a-InGaZnO$_{4}$ at a low density of 5.24 g/cm³, O vacancy holding one H (charge 0; as H on metal; the missing O was bonded to 1 In, 1 Ga and 1 Zn; nearest metals Ga at 1.9 Å, Zn at 2.3 Å, In at 2.3 Å, Zn at 2.7 Å and In at 3.2 Å) | HSE06 on r2SCAN geometries (remark: not checked against measurements; a learned potential made the glass; it may ionize in a larger cell; this form is never the stable one in HSE06) | standard deviation of the whole ESR pattern from In, Ga and H hyperfine splittings 741.8 mT | standard deviation of the whole ESR pattern from In, Ga and H hyperfine splittings (without the nucleus that adds most) 10.8 mT | participation ratio of the spin (as a share of a cell of about 170 atoms) 0.021